Computed values

crystal  case  theory  result
the intermediate in the aqueous cleavage of the Zn-O bond of Zn(OH)(H2O)2-OZn(OH)(H2O)2 (a cluster model of an oxide of In, Ga, Zn or Sn, such as IGZO or ITO) by NH2OH (by its O)  3 further explicit waters, etchant at 1 mol/L, a path on which the metal first binds the new group; at this point: with the bond whole and a new group other than water on the metal  B3LYP-D4/C-PCM  Zn–O distance to the leaving group 1.966 angstrom
gas-phase reaction ZnCl2 + CH3OH → Zn(CH3O)Cl + HCl  -  ωB97X-D3(BJ)  length of the newly formed Zn–O bond in the first product 1.76 angstrom; Zn–O Mayer bond order in the first product (new bond) 0.98; Zn Hirshfeld charge (first product) 0.60 e; new H–Cl bond length in the second product 1.28 angstrom; H–Cl Mayer bond order in the second product (new bond) 0.99